Calculated properties

A Li<sub>Zn</sub> center in Ag1 Au2 Ca1 Zn2 [P-3m1] (substituted fraction x = 1/12) was studied in DFT-PBEsol, where its density of states within about 0.4 eV of the Fermi level equals 0.364 states/eV per atom.